First-principles data

Q: What does DFT-r2SCAN give for cubic Cs2CuInBr6 (Fm-3m)?
A: The computed band gap is 0.0 eV.

Q: What does DFT-r2SCAN give for KSiBS4 (I222)?
A: The computed band gap is 3.4 eV.

Task: estimate the DFT-r2SCAN result for rhombohedral CeSc4GaAl4 (R-3m).
Answer: computed band gap 0.0 eV

Q: What does DFT-HSE06 give for tetragonal TlGa4AsP4 (I-4)?
A: The computed band gap is 1.8 eV.

Task: estimate the DFT-r2SCAN result for monoclinic KMoS2 (P2/c).
Answer: computed band gap 1.5 eV

Q: What does DD-r2SCANH with spin-orbit coupling give for orthorhombic CdB2O4 (Ama2)?
A: The computed band gap is 6.8 eV.

Q: What does DD-r2SCANH give for cubic Be3Sc2F12 (P2_13)?
A: The computed band gap is 14.5 eV.

Task: estimate the r2SCAN+U result for Sr2FeO2(BO3) (P-421m).
Answer: computed band gap 2.5 eV